DFT results

| Compound | Method | Remark | Result |
|---|---|---|---|
| TiIr/AlGaN<sub>2</sub>(0001) interface | r2SCAN with HSE06 band edges | this method failed its lab check | E<sub>c</sub> − E<sub>F</sub> at the interface 1.65 eV; E<sub>F</sub> − E<sub>v</sub> at the interface 2.53 eV |
| NiAs(10-10) on cubic GeTe(110) | r2SCAN+rVV10 | - | shortest interatomic distance across the interface 2.46 angstrom; interface dipole 0.34 eV |
| P63/mmc PtSn(10-10) on Cmcm KCuO2(110) | r2SCAN+rVV10 | this method failed a lab check: work of separation | work of separation 0.76 J/m2 |
| HfSiO<sub>4</sub>(110) on Ti(10-10) | r2SCAN+rVV10 | an idealized interface; this method failed its lab check | static (relaxed-ion) inverse interfacial capacitance -0.7 m²/F; added EOT (electronic + ionic response) -0.3 angstrom |
| In(101) on BN(0001) (layered boron nitride structure) | r2SCAN+rVV10 with HSE06 band edges | - | E<sub>c</sub> − E<sub>F</sub> at the interface 2.64 eV |
| ZnTiO<sub>3</sub>(0001) on SrCaSi(100) | r2SCAN+rVV10 | - | work of separation 2.31 J/m2; shortest interatomic distance across the interface 2.39 angstrom; interface dipole 1.57 eV |
| amorphous Nb<sub>0.6</sub>Ga<sub>0.4</sub>O<sub>2.1</sub>/4H-SiC | r2SCAN with hybrid band edges | a learned potential made the glass | VBO (barrier for holes from the semiconductor into the insulator) 2.631 eV |
| tetragonal BaTiO<sub>3</sub>(100) on cubic GeTe(110) | r2SCAN+rVV10 | - | work of separation 0.63 J/m2; shortest interatomic distance across the interface 1.88 angstrom; interface dipole -0.51 eV |
| Tc(0001) on AgCu<sub>2</sub>PS<sub>4</sub>(010) | r2SCAN+rVV10 | - | shortest interatomic distance across the interface 2.28 angstrom; interface dipole -0.23 eV |
| bilayer with Mo<sub>0.5</sub>W<sub>0.5</sub>S<sub>2</sub> on top of PtTe<sub>2</sub> | r2SCAN+rVV10 with HSE06 band edges | this method failed a lab check: barrier for holes | hole barrier from the bottom layer into the top layer 1.422 eV |
| Cmcm TiSi2(021) on Pnma SrCaGe(100) | r2SCAN+rVV10 | - | shortest interatomic distance across the interface 2.33 angstrom; interface dipole 2.61 eV |
| orthorhombic perovskite-structured LaScO<sub>3</sub>(100) with a Be(0001) overlayer | r2SCAN+rVV10 | - | interfacial spacing d 1.14 angstrom |
| Sc<sub>3</sub>Si<sub>5</sub>/Si(111) interface, with interfacial Ge | r2SCAN | - | specific interfacial energy 0.58 J/m2 |
| crystalline Hf/amorphous Al<sub>2</sub>O<sub>3</sub> stack | r2SCAN | a learned potential made the glass | vacuum work function of the separated metal slab 4.196 eV; unrelaxed work of separation 3.992 J/m2 |
| hexagonal MoTe<sub>2</sub>(0001) on BAs(111)B | r2SCAN+rVV10 | - | work of separation 0.31 J/m2; shortest interatomic distance across the interface 3.52 angstrom |
| P21/m HfSe3(001) on R-3c Al2O3(01-12) | r2SCAN+rVV10 with HSE06 band edges | - | hole barrier from the film into the substrate 2.30 eV; electron barrier from the substrate into the film -5.07 eV |